First-principles data

Task: estimate the r²SCAN+rVV10 result for substitutional Os on the Pt site in freestanding 1T-PtS2 monolayer (remark: such values missed their lab check).
Answer: transition level ε(2-/1-) measured from the VBM 2.73 eV, transition level ε(2-/1-) measured down from the CBM -0.67 eV and vacuum-aligned ε(-1/-2) -3.95 eV